First-principles data

PBE0-D3(BJ)//ωB97X-D3(BJ) gives the gas-phase dissociative electron attachment e⁻ + VCl3(NMe2) → VCl3 + NMe2⁻ (remark: not checked against measurements) a thermodynamic threshold (T = 0 K) of 2.27 eV.
r2SCAN-D4//ωB97X-D3(BJ) predicts that the gas-phase dissociative electron attachment e⁻ + HfCpCl3 → HfCl3⁻ + Cp (remark: not checked against measurements) has a thermodynamic threshold (T = 0 K) of 3.21 eV.
r2SCAN-D4//ωB97X-D3(BJ) gives the gas-phase ion-pair formation e⁻ + SiH3(SiMe3) → SiH2(SiMe3)⁺ + H⁻ + e⁻ (remark: not checked against measurements) a thermodynamic threshold (T = 0 K) of 10.12 eV.
B2GP-PLYP-D3(BJ)//ωB97X-D3(BJ) gives the gas-phase dissociative electron attachment e⁻ + SnCl3(NEt2) → SnCl3 + NEt2⁻ (remark: not checked against measurements) a thermodynamic threshold (T = 0 K) of 1.93 eV.
B2GP-PLYP-D3(BJ)//ωB97X-D3(BJ) gives the gas-phase dissociative electron attachment e⁻ + CoOF → CoF⁻ + O (remark: not checked against measurements) a thermodynamic threshold (T = 0 K) of 3.20 eV.
ωB97M-V//ωB97X-D3(BJ) gives the gas-phase dissociative electron attachment e⁻ + Zn(acac)2 → Zn(acac)⁻ + acac (acac: acetylacetonato) (remark: not checked against measurements) a thermodynamic threshold (T = 0 K) of 2.90 eV.
ωB97M-V//ωB97X-D3(BJ) predicts that the gas-phase electron-impact dissociative ionization W(PF3) + e⁻ → W⁺ + PF3 + 2e⁻ (remark: not checked against measurements; a ground state's spin is unsure) has a thermodynamic threshold (T = 0 K) of 8.36 eV.
ωB97M-V//ωB97X-D3(BJ) predicts that the gas-phase ion-pair formation e⁻ + SnMe3Ph → SnMe2Ph⁺ + CH3⁻ + e⁻ (remark: not checked against measurements) has a thermodynamic threshold (T = 0 K) of 9.02 eV.
B2GP-PLYP-D3(BJ)//ωB97X-D3(BJ) gives the gas-phase dissociative electron attachment e⁻ + SCl2 → SCl⁻ + Cl (remark: not checked against measurements) a thermodynamic threshold (T = 0 K) of 0.05 eV.
B2GP-PLYP-D3(BJ)//ωB97X-D3(BJ) predicts that the gas-phase dissociative ionization e⁻ + Si(NMe2)(OEt) → Si(OEt) + NMe2⁺ + 2 e⁻ (remark: not checked against measurements; a ground state's spin is unsure; the ion is taken intact, though it has a lower isomer) has a thermodynamic threshold (T = 0 K) of 12.76 eV.
r2SCAN-D4//ωB97X-D3(BJ) gives I-atom loss on electron ionization of gaseous MoCl2I (products: MoCl2⁺ + I + 2 e⁻) (remark: not checked against measurements) a thermodynamic threshold (T = 0 K) of 11.25 eV.
r2SCAN-D4//ωB97X-D3(BJ) gives the gas-phase dissociative ionization e⁻ + GeMe3(StBu) → GeMe2(StBu) + CH3⁺ + 2 e⁻ (remark: not checked against measurements) a thermodynamic threshold (T = 0 K) of 13.15 eV.
ωB97M-V//ωB97X-D3(BJ) gives electron attachment to an isolated Mo(CO)(PF3) molecule with dissociation into neutral Mo(CO) and the PF3⁻ anion (remark: not checked against measurements; a ground state's spin is unsure) a thermodynamic threshold (T = 0 K) of 1.82 eV.
CCSD(T)//ωB97X-D3(BJ) gives the gas-phase dissociative electron attachment e⁻ + AlHEt → AlEt + H⁻ (remark: not checked against measurements) a thermodynamic threshold (T = 0 K) of 1.25 eV.
r2SCAN-D4//ωB97X-D3(BJ) predicts that dissociative electron ionisation of an isolated Fe(PF3)2 molecule into Fe(PF3)⁺, neutral PF3 and 2 outgoing electrons (remark: not checked against measurements) has a thermodynamic threshold (T = 0 K) of 8.33 eV.
PBE0-D3(BJ)//ωB97X-D3(BJ) predicts that the gas-phase ion-pair formation e⁻ + AcOtBu → CH3C(O)OC(CH3)2⁺ + CH3⁻ + e⁻ (parent molecule: tert-butyl acetate) (remark: not checked against measurements) has a thermodynamic threshold (T = 0 K) of 9.97 eV.
CCSD(T)//ωB97X-D3(BJ) gives the electron-impact fragmentation of ZnF(NH2) gas into the cation Zn(NH2)⁺ and the atomic anion F⁻ (remark: not checked against measurements) a thermodynamic threshold (T = 0 K) of 10.09 eV.
CCSD(T)//ωB97X-D3(BJ) predicts that the gas-phase dissociative ionization e⁻ + SiH3(NHtBu) → SiH2(NHtBu) + H⁺ + 2 e⁻ (remark: not checked against measurements) has a thermodynamic threshold (T = 0 K) of 17.43 eV.
B2GP-PLYP-D3(BJ)//ωB97X-D3(BJ) predicts that gas-phase negative ion formation via e⁻ + GeHFCl → GeHF + Cl⁻ (remark: not checked against measurements) has a thermodynamic threshold (T = 0 K) of -0.95 eV.
CCSD(T)//ωB97X-D3(BJ) gives the gas-phase ion-pair formation e⁻ + MoMeCl2 → MoMeCl⁺ + Cl⁻ + e⁻ (remark: not checked against measurements) a thermodynamic threshold (T = 0 K) of 8.63 eV.
ωB97M-V//ωB97X-D3(BJ) gives the gas-phase dissociative electron attachment e⁻ + NiH2 → NiH⁻ + H (remark: not checked against measurements; a ground state's spin is unsure) a thermodynamic threshold (T = 0 K) of 1.61 eV.
ωB97M-V//ωB97X-D3(BJ) predicts that the gas-phase dissociative electron attachment e⁻ + GeCl3(OiPr) → GeCl3 + OiPr⁻ (remark: not checked against measurements) has a thermodynamic threshold (T = 0 K) of 1.96 eV.
CCSD(T)//ωB97X-D3(BJ) predicts that the gas-phase dissociative electron attachment e⁻ + Nb(NtBu)H3 → NbH3⁻ + NtBu (remark: not checked against measurements; some of this molecule's thresholds have a large triples correction) has a thermodynamic threshold (T = 0 K) of 4.95 eV.
CCSD(T)//ωB97X-D3(BJ) predicts that the CF3⁻ + CH2 channel of dissociative attachment to CF3CH2 in the gas phase (parent molecule: 2,2,2-trifluoroethyl radical) (remark: not checked against measurements) has a thermodynamic threshold (T = 0 K) of 2.81 eV.
PBE0-D3(BJ)//ωB97X-D3(BJ) predicts that the gas-phase dissociative ionization e⁻ + Ni(EtCp)2 → Ni(EtCp) + EtCp⁺ + 2 e⁻ (remark: not checked against measurements; a ground state's spin is unsure) has a thermodynamic threshold (T = 0 K) of 11.34 eV.
ωB97M-V//ωB97X-D3(BJ) predicts that the gas-phase dissociative electron attachment e⁻ + Mg(NH2)(NEtMe) → Mg(NH2) + NEtMe⁻ (remark: not checked against measurements) has a thermodynamic threshold (T = 0 K) of 2.45 eV.
B2GP-PLYP-D3(BJ)//ωB97X-D3(BJ) gives the gas-phase dissociative ionization e⁻ + Hf(MeCp)Me(OMe) → HfMe(OMe) + MeCp⁺ + 2 e⁻ (remark: not checked against measurements; a ground state's spin is unsure) a thermodynamic threshold (T = 0 K) of 12.40 eV.
ωB97M-V//ωB97X-D3(BJ) gives the polar dissociation of gaseous Si(CF3)2 under electron impact (positive ion: rearranged Si(CF3)⁺, negative ion: CF3⁻) (remark: not checked against measurements) a thermodynamic threshold (T = 0 K) of 7.62 eV.
CCSD(T)//ωB97X-D3(BJ) gives the gas-phase dissociative electron attachment e⁻ + IrMeCl3 → IrCl3⁻ + CH3 (remark: not checked against measurements; a ground state's spin is unsure) a thermodynamic threshold (T = 0 K) of -1.19 eV.
CCSD(T)//ωB97X-D3(BJ) predicts that the gas-phase dissociative electron attachment e⁻ + CHCl=CHCl → CHCl⁻ + CHCl (parent molecule: (Z)-1,2-dichloroethylene) (remark: not checked against measurements; a ground state's spin is unsure; spin-contaminated) has a thermodynamic threshold (T = 0 K) of 5.35 eV.
B2GP-PLYP-D3(BJ)//ωB97X-D3(BJ) gives the gas-phase dissociative electron attachment e⁻ + ScCl3(SMe2) → ScCl2(SMe2) + Cl⁻ (remark: not checked against measurements) a thermodynamic threshold (T = 0 K) of 1.94 eV.
ωB97M-V//ωB97X-D3(BJ) gives the gas-phase dissociative electron attachment e⁻ + HfF(NH3) → Hf(NH3) + F⁻ (remark: not checked against measurements) a thermodynamic threshold (T = 0 K) of 3.86 eV.